First-principles data

Ag2CuPS4 (space group I-4) was studied in r2SCAN, where its strongest infrared line equals 479 cm-1, its strongest infrared line's intensity equals 1265 km/mol, its total infrared intensity equals 2229 km/mol and its highest polar longitudinal frequency equals 507 cm-1.
ZnMoO4 (space group P2/c) was studied in r2SCAN, where its strongest Raman line equals 879 cm-1, its strongest Raman line percent of area equals 39, its strongest Raman line efficiency equals 1900 ×10⁻⁹ per cm per sr, its total Raman efficiency equals 4900 ×10⁻⁹ per cm per sr and its mean electronic permittivity equals 5.47.
Ba3SrCo4O12 (space group Pmm2) was studied in r2SCAN+U (remark: has imaginary modes), where its most imaginary phonon frequency equals -198 cm-1, its highest phonon frequency equals 688 cm-1 and its highest longitudinal phonon frequency at gamma equals 678 cm-1.
Within r2SCAN+U and HSE06, Sr2Co(SeO3)2Cl2 (space group P21/c) is found to have a highest polar longitudinal frequency of 855 cm-1.
Pb2OF2 (space group P42/nmc) was studied in r2SCAN, where its rms displacement along one axis at 298 K (Pb) equals 0.107 Å, its rms displacement along one axis at 298 K (O) equals 0.111 Å and its rms displacement along one axis at 298 K (F) equals 0.153 Å.
Within r2SCAN+SOC, electrons in pyrochlore Sc2Si2O7 (space group Fd-3m) is found to have a Seebeck coefficient at 600 K (doping 1e+18 per cm³) of -890 μV/K, a Seebeck coefficient at 600 K (doping 1e+19 per cm³) of -692 μV/K, a Seebeck coefficient at 600 K (doping 1e+20 per cm³) of -493 μV/K and a Seebeck coefficient at 600 K (doping 1e+21 per cm³) of -296 μV/K.
Electrons as charge carriers in brookite TiO2 (space group Pbca) was studied in HSE06+SOC, where its Seebeck coefficient at 900 K (doping 1e+18 per cm³) equals -704 μV/K, its Seebeck coefficient at 900 K (doping 1e+19 per cm³) equals -506 μV/K, its Seebeck coefficient at 900 K (doping 1e+20 per cm³) equals -309 μV/K and its Seebeck coefficient at 900 K (doping 1e+21 per cm³) equals -126 μV/K.
Rb2Pd3S4 (space group Fmmm) was studied in r2SCAN, where its mean longitudinal polar phonon equals 13 meV.
Within r2SCAN, BaNb4O6 (space group P4/mmm) (at 600 K) (remark: metallic, and in good metals electrons carry most of the heat; by r2SCAN, their part is 29 W/(m K) at 300 K; the lattice part leaves out scattering by electrons, so may be too high) is found to have a lattice thermal conductivity (a) of 6.3 W/(m K), a lattice thermal conductivity (b) of 6.3 W/(m K) and a lattice thermal conductivity (c) of 3.3 W/(m K).
Within r2SCAN, Ag3CrO4F (space group P-43m) is found to have an isochoric specific heat at 298 K of 0.407 J/(g K).
Within r2SCAN+rVV10, SrSb2Se4 (space group Cmcm) (remark: has imaginary modes; without LO-TO splitting) is found to have a top optical phonon of 187 cm-1.
Sr3CoON2 (space group P4/mmm) (at 300 K) was studied in r2SCAN, where its frequency below which heat is carried in 100 nm grains (50%) equals 94 cm-1 and its frequency below which heat is carried in 100 nm grains (90%) equals 180 cm-1.